DFT results

Within rVV10, AsSBr [P-1] (remark: doubtful: the cells may differ in a second way, such as a distortion that only some of them made, so their differences needn't come from the stated change) is found to have an electron effective mass of 0.33 m₀.
AgGaSTe [Ima2] (at 4.5 GPa) was studied in LDA, where its electron effective mass equals 0.26 m₀.
Within rVV10, C$_{10}$H$_{12}$N$_{4}$O$_{5}$Te [P1] (remark: doubtful) is found to have an electron effective mass of 4.01 m₀.
C$_{7}$H$_{5}$IO$_{2}$ [P2$_{1}$] (at 3 GPa) was studied in vdW-DF (remark: doubtful), where its electron effective mass equals 3.93 m₀.
C$_{22}$F$_{14}$ [C2/m] was studied in PBEsol+D3(BJ) (remark: doubtful), where its electron effective mass equals 1.49 m₀.
C2H6Br5SeTa [Cmc21] (+0.8% biaxial strain in the (100) plane) was studied in mBEEF (remark: doubtful), where its electron effective mass equals 4.33 m₀.
ordered In$_{0.75}$Ga$_{0.25}$Te [P3m1] was studied in r²SCAN+D3(BJ), where its electron effective mass equals 0.10 m₀.
ZrS3 [P21/m] (-1.5% uniaxial strain along [001]) was studied in GFN1-xTB (tight binding) (remark: doubtful: it relaxed to a cell whose proportions differ from the given one's by over 8%), where its electron effective mass equals 0.95 m₀.
ordered Si$_{0.5}$Sn$_{0.5}$ [F$\bar{4}$3m] (under biaxial strain of -0.75% in the (111) plane) was studied in LDA, where its electron effective mass equals 0.13 m₀.
Within LAK, HgAs2 [Pna21] (on the lattice of ZnAs2) is found to have an electron effective mass of 0.13 m₀.
Within PBEsol, cesium palladium fluoride (Cs$_{2}$PdF$_{6}$) [Fm$\bar{3}$m] (in the Fr$_{2}$PdF$_{6}$ lattice) is found to have an electron effective mass of 3.44 m₀.
CrFCl$_{2}$ [Immm] (under biaxial strain of -1% in the (001) plane) was studied in rev-vdW-DF2 (remark: doubtful), where its electron effective mass equals 1.15 m₀.
ScBi3Sb2Se9 [P3m1] was studied in r²SCAN+D3(BJ), where its electron effective mass equals 0.25 m₀.
Within r²SCAN, Zr$_{4}$Fe$_{2}$Pt$_{2}$SbAs$_{3}$ [C2] (under biaxial strain of -3% in the (100) plane) (remark: doubtful) is found to have an electron effective mass of 0.64 m₀.
Ba$_{3}$ZnAs$_{2}$O [P4/mmm] was studied in PBEsol, where its electron effective mass equals 0.40 m₀.
Within MS0, Ti$_{2}$N$_{2}$O [Cmc2$_{1}$] is found to have an electron effective mass of 0.96 m₀.
Within r²SCAN, Ag3TaSSe3 [R3m] (+2% biaxial strain in the (11-20) plane, other dimensions held) is found to have an electron effective mass of 0.49 m₀.
BaHfAsPO$_{8}$ [Cm] (under biaxial strain of +0.8% in the (100) plane) was studied in HSE06 (remark: doubtful), where its electron effective mass equals 0.64 m₀.
GeCl2F3I [Cmce] was studied in HSE06+D3 (remark: doubtful: it relaxed to a cell whose proportions differ from the given one's by over 8%), where its electron effective mass equals 0.96 m₀.
C$_{6}$H$_{4}$F$_{4}$Br$_{2}$P$_{2}$ [P$\bar{1}$] was studied in r²SCAN+D3(BJ)-ATM, where its electron effective mass equals 2.70 m₀.
rubidium silver hafnium selenide (Rb$_{2}$Ag$_{2}$HfSe$_{4}$) [C222] was studied in revTPSS, where its electron effective mass equals 0.33 m₀.
In3Al2P5 [R3m] was studied in LDA (VWN), where its electron effective mass equals 0.10 m₀.
Within HSE06, cesium silver platinum fluoride (CsAgPtF$_{6}$) [P312] (remark: doubtful) is found to have an electron effective mass of 3.37 m₀.
Within PBEsol, coesite (SiO$_{2}$) is found to have an electron effective mass of 0.47 m₀. In experiments on SiO2 (amorphous), the electron mass is 0.5 m_e (film, tunnelling effective mass, thermally grown thin oxide, Fowler-Nordheim tunnelling).
AgCd2AlSe4 [I-42m] was studied in MS2, where its electron effective mass equals 0.13 m₀.
C$_{6}$H$_{10}$S$_{2}$ [P2$_{1}$/c] (under biaxial strain of +1.5% in the (001) plane) was studied in HISS, where its electron effective mass equals 0.86 m₀.
Within r²SCAN, an isolated sheet of WMoS$_{3}$Te is found to have an electron effective mass of 0.46 m₀.
Within PBEsol, AlAsO$_{4}$ [C222$_{1}$] is found to have an electron effective mass of 0.55 m₀.
magnesium cadmium zinc sulfide (Mg$_{2}$Cd$_{2}$ZnS$_{5}$) [R3m] was studied in r²SCAN, where its electron effective mass equals 0.29 m₀.
Within HSE06, potassium titanium oxide (K$_{2}$Ti$_{4}$O$_{9}$) [C2/m] (+1.2% uniaxial strain parallel to [010]) is found to have an electron effective mass of 2.52 m₀.
CaPdO3 [P63mc] was studied in r²SCAN (remark: doubtful), where its electron effective mass equals 2.99 m₀.
C$_{8}$H$_{6}$IN [P$\bar{1}$] was studied in r²SCAN+D3(BJ), where its electron effective mass equals 2.71 m₀.